DFT results

formula & space group & case & functional & density of states within about 0.2 eV of the Fermi level [states/eV per atom] & mean Fermi velocity [10⁵ m/s] & spin polarisation near the Fermi level [%] & largest spin moment on one atom [μB] & energy relative to the unstrained cell [meV/atom] & mean in-plane stress, positive in tension [GPa] \\
\hline
Rh-Co compound RhCo & P$\bar{6}$m2 & +2% biaxial strain in the (0001) plane & rev-vdW-DF2 & 1.262 & 3.246 & -6.41 & 1.888 & 13.76 & 8.534 \\